Computed values

Formula	System	Functional	Remark	Result
gas-phase protolysis Ni(acac)2 + CH3OH → Ni(CH3O)(acac) + Hacac	Hacac: acetylacetone (enol), acac: acetylacetonate	ωB97M-V//ωB97X-D3(BJ)	this method missed its lab check on transition metals' reaction enthalpies; a ground state's spin is unsure	Δ<sub>r</sub>H(298 K) 105.5 kJ mol⁻¹; Gibbs free energy of reaction at 100 °C and 1 bar 95.0 kJ mol⁻¹; Gibbs free energy of reaction at 200 °C and 1 bar 92.2 kJ mol⁻¹; Gibbs free energy of reaction at 300 °C and 1 bar 89.3 kJ mol⁻¹; Gibbs free energy of reaction at 400 °C and 1 bar 86.5 kJ mol⁻¹
pair of neutral Rb and Ba atoms in vacuum	lowest electronic state found	scalar-relativistic r2SCAN	-	E<sub>HOMO</sub> at R = 0.8 Å -2.68 eV; E<sub>HOMO</sub> at R = 0.9 Å -2.58 eV; E<sub>HOMO</sub> at R = 1 Å -2.57 eV; E<sub>HOMO</sub> at R = 1.1 Å -2.69 eV; E<sub>HOMO</sub> at R = 1.2 Å -2.49 eV; E<sub>HOMO</sub> at R = 1.3 Å -2.59 eV
θ-tantalum mononitride	hafnium dopant on a tantalum site (Hf<sub>Ta</sub>)	RPBE	a doubtful electronic state; not checked against measurements	lowest principal value of the force dipole tensor (positive when it dilates the crystal) 4.9 eV; second-largest principal component of the elastic dipole tensor (positive if the defect expands the lattice) 5.2 eV; P<sub>1</sub> (elastic dipole principal values ordered P<sub>1</sub> ≥ P<sub>2</sub> ≥ P<sub>3</sub>, positive for dilatation of the crystal) 5.2 eV
dissociation of adsorbed CH<sub>3</sub>C(O)CHC(CH<sub>2</sub>)O into adsorbed CH<sub>2</sub>C(O)CHC(CH<sub>2</sub>)O and H on Mo(111)	-	rev-vdW-DF2	-	C-H bond length in the transition state (breaking bond) 1.51 angstrom; imaginary frequency of the transition state (magnitude, rigid slab) 986 cm⁻¹; total net Bader charge of the adsorbed species in the TS geometry -1.77 e; ΔZPE‡ (forward) -0.13 eV
cyclo[C(CHCH)CHCHCHCH]* + O* → cyclo[C(CHCH)CCHCHCH]* + OH* on Rh(211)	-	RPBE//rev-vdW-DF2	-	activation barrier from reactants adsorbed at infinite separation 1.41 eV
the aqueous equilibrium C2H6NO2⁺ ⇌ C2H5NO2 + H⁺	ligand, in any protonation state: glycinate	ωB97M-V/SMD//B3LYP-D4 with 12 explicit outer waters plus a DLPNO-CCSD(T) correction found without them	the method's mean absolute error on like measurements is 1.0 log units; a structure keeps a stray imaginary mode	−log₁₀ K<sub>a</sub> (T = 25 °C) 1.9
wurtzite Al<sub>0.75</sub>Sc<sub>0.25</sub>N with 16.7% La on the cation sublattice	(0001) film at +2% biaxial strain, one quasi-random Al28Sc12La8N48 cell	r2SCAN+rVV10	-	V per cation 25.96 Å³; c/a axial ratio 1.484; mean wurtzite u value 0.4028; average biaxial film stress σ<sub>f</sub> (compressive negative) 4.2 GPa
low-density non-crystalline InGaZnO<sub>4</sub> (mass density 5.24 g/cm³)	O atom (bonded to 3 In; 2.15 Å from the defect) at interstitial H (charge +1; as a hydroxyl; nearest metals Zn at 2.5 Å, Zn at 2.6 Å, Zn at 2.6 Å, In at 2.7 Å and In at 3.2 Å)	r²SCAN	such values missed their lab check; a learned potential made the glass; includes a lasting rearrangement of the glass	C_Q(¹⁷O) 3.76 MHz; EFG asymmetry parameter η 0.27
clean RuAl(110) slab	O atom (bonded to H and C, and to Ru of the surface) of intact adsorbed CF3COOH, coverage 1.00 per nm²	r2SCAN on r2SCAN+rVV10 geometries	-	ground-state QTAIM charge of O -1.18 e; net Bader charge of the core-ionized oxygen atom, core-hole charge included -0.76 e; adsorbate Bader electron gain in the core-hole state (overstates charge transfer) 0.56
ZB indium(III) arsenide	-	GGA-PBEsol	-	separation between the indium atom and each of its 4 nearest arsenic atoms 2.65 angstrom
polar orthorhombic (Pca21) Hf0.5Zr0.5O2 with Sc on 6.25% of the cation sites and F on 3.12% of the anion sites	stress-free, one quasi-random Hf15Zr15Sc2O62F2 cell	GGA-PBEsol	not checked against measurements	calculated band gap (counting any defect levels) 4.00 eV
Cl-covered Si(111) with one Cl adsorbed on each first-layer Si atom	recoil ejection of SiCl from the surface, kick 25° from the outward normal at a random open azimuth to the group SiCl as a whole, which has 3 Si-Si bonds to the surface and whose Si lies 2.06 Å below the highest atom, 1.15 nm² cell at 0 K	r²SCAN	Bader's method divides the host's own bonds unreliably	initial Bader charge of the Si recoil atom 0.76 e; pre-recoil average Bader net charge of the silicon atoms bonded to it 0.01 e